First-principles data

With r²SCAN+rVV10, we obtain for monoclinic PbSe$_4$ (#4) a shear modulus of 10 GPa and a Young's modulus of 27 GPa.

With r2SCAN meta-GGA, we obtain for tetragonal LiCa$_3$La$_3$Mg$_6$Au$_8$Te$_6$ (#129) a shear modulus of 26 GPa and a Young's modulus of 68 GPa.

Calculations on monoclinic TaPdPt$_2$ (#11) with r2SCAN meta-GGA yield a shear modulus of 107 GPa and a Young's modulus of 282 GPa.

With r2SCAN meta-GGA, we obtain for tetragonal Sc$_3$HfN$_4$ (#139) a shear modulus of 183 GPa and a Young's modulus of 434 GPa.

With r²SCAN+rVV10, we obtain for tetragonal V$_2$O$_5$ (#75) a shear modulus of 38 GPa and a Young's modulus of 86 GPa.

Calculations on orthorhombic CaGeN$_2$ (#19) with r²SCAN+U yield a shear modulus of 66 GPa and a Young's modulus of 165 GPa.

Calculations on orthorhombic ScNiZn (#63) with r2SCAN meta-GGA yield a shear modulus of 52 GPa and a Young's modulus of 136 GPa.

Calculations on monoclinic Tl$_6$Ti$_2$O$_6$S (#12) with r2SCAN meta-GGA yield a shear modulus of 9 GPa and a Young's modulus of 24 GPa.

Calculations on tetragonal MgZn$_2$BeS$_4$ (#121) with r²SCAN+rVV10 yield a shear modulus of 36 GPa and a Young's modulus of 93 GPa.

With r2SCAN meta-GGA, we obtain for rhombohedral Pb$_2$ZrTiO$_6$ (#160) a shear modulus of 33 GPa and a Young's modulus of 92 GPa. Experiment gives PbZr0.5Ti0.5O3 (alloy) a shear modulus of 30 GPa (ceramic, sample possibly porous).

With r2SCAN meta-GGA, we obtain for Cu24MgAl7S32 (P-43m) a shear modulus of 25 GPa and a Young's modulus of 69 GPa.

With r²SCAN+rVV10, we obtain for monoclinic In$_5$As$_3$P$_2$ (#5) a shear modulus of 31 GPa and a Young's modulus of 79 GPa.

Calculations on cubic ZrB$_{12}$ (#225) with r2SCAN meta-GGA yield a shear modulus of 216 GPa and a Young's modulus of 499 GPa.

With DFT (PBEsol), we obtain for KNa8V3O3S9 (P21) a shear modulus of 11 GPa and a Young's modulus of 30 GPa.

With r2SCAN meta-GGA, we obtain for tetragonal Zr$_5$BC$_4$ (#87) a shear modulus of 150 GPa and a Young's modulus of 365 GPa.

With r²SCAN+rVV10, we obtain for tetragonal Li$_3$PbBi$_3$ZnCl$_{16}$ (#81) a shear modulus of 10.7 GPa and a Young's modulus of 29.4 GPa.